First-principles data

With DFT-LDA, we obtain for layered hexagonal (held flat) AlN with Sc on 8.33% of the cation sites (clamped to the wurtzite phase's (0001) plane at -2% biaxial strain, one quasi-random Al44Sc4N48 cell) (remark: not checked against measurements) an a-axis lattice constant of 3.063 Å and a c lattice parameter of 4.463 Å.